Computed values

In3AlGa2P3Sb3 (P31m, #157), P31m-type order, 67% pairs of dissimilar atoms
functional: HSE
volume: 27.3 Å³ per atom

MgZrPd2 (Cmmm, #65)
functional: revTPSS
calculated band gap: 0.00 eV

Cu3Pt2Ni (P3m1)
functional: r²SCAN
volume: 13.0 Å³ per atom

MgCdRh8Zn4Sn2 (I4/mmm, #139)
functional: r²SCAN
density: 10.35 g/cm³
mean distance to the nearest neighbour: 2.652 Å
lattice constant a: 6.168 Å
lattice constant c: 12.31 Å
mean distance from the Sn site to its 8 nearest neighbours: 2.658 Å

Na2Sc2As2O (I4/mmm, #139)
functional: SCAN+rVV10
remark: doubtful: it includes the strain energy of another functional's geometry
energy of formation: -1.70 eV per atom

InGaAl3P5 (R3m, #160), +3.6% (0001) biaxial strain, out-of-plane dimension fixed
functional: LDA
hole mass (harmonic mean over directions): 0.255 m_e

ZrCu2Sn (P63/mmc, #194)
functional: SCAN
remark: doubtful: it includes the strain energy of another functional's geometry
energy of formation: -0.38 eV per atom

MoRu2Ni (P4/mmm, #123), uniaxial ε_[100] = +1.6%, ε⊥ = 0
functional: r²SCAN
mean distance to the nearest neighbour: 2.640 Å
shortest distance from Mo to its first shell of neighbours: 2.640 Å
longest distance from Mo to its first shell of neighbours: 2.717 Å

LaCoIr (Imma)
functional: BLYP
remark: without LO-TO splitting
top optical phonon: 179 cm⁻¹

HfCuGa2 (Cmcm, #63), under an applied pressure of 2 GPa
functional: GGA-PBEsol
volume: 15.2 Å³ per atom

Ta7Ir (Pm-3, #200)
functional: SevenNet-0 (machine-learned potential)
lowest optical phonon at the zone centre (negative if imaginary): 85.52 cm⁻¹

Bi2RuFeO6 (P4/mmm)
functional: MACE-MPA-0 (machine-learned potential)
volume: 12.5 Å³ per atom

Mg4VO5 (I4/m, #87), spin spiral, turn angle 120°
functional: GGA-PBEsol
mean distance to the nearest neighbour: 2.093 Å

Ti2V2C3 (R3m, #160), +2% biaxial strain parallel to (0001)
functional: LAK
density of states within about 0.2 eV of the Fermi level: 0.366 states/eV per atom

GdMnRuGa2 (I-4m2, #119)
functional: GGA-PBEsol
energy of formation: -0.39 eV per atom

ScPt5Sb (P4/mmm, #123), +2.4% uniaxial deformation along [100]
functional: OFR2
volume: 17.2 Å³ per atom